| crystal | symmetry | functional | result |
|---|---|---|---|
| WSi3C4 | P3m1 | PBEsol | elastic stiffness constant C33 525.9 GPa; elastic stiffness constant C44 109.6 GPa; Poisson's ratio (Voigt–Reuss–Hill average) 0.237; polycrystalline longitudinal elastic wave velocity v_l 8.427 km s⁻¹; aggregate shear-wave velocity V_S 4.950 km s⁻¹; Debye temperature from elastic constants 736.1 K |
| chalcopyrite AgAlS2 | I-42d | PET-OMAD-S (machine-learned potential) | G_H 18.58 GPa; Young's modulus (Voigt–Reuss–Hill average) 51.29 GPa; elastic stiffness constant C11 90.11 GPa; elastic stiffness constant C12 65.94 GPa; elastic stiffness constant C13 61.66 GPa; elastic stiffness constant C33 84.57 GPa |